Calculated properties

an adatom of S on free-standing monolayer WS2 (2H) under 4% biaxial tension / rev-vdW-DF2 (remark: not checked against measurements) / binding energy of the free neutral atom to the sheet (positive if bound) 2.02 eV
an adatom of W on free-standing monolayer 2H-MoSe2 / r2SCAN+rVV10 (remark: the same atoms are lower as another defect; not checked against measurements) / binding energy of the free neutral atom to the sheet (positive if bound) 2.45 eV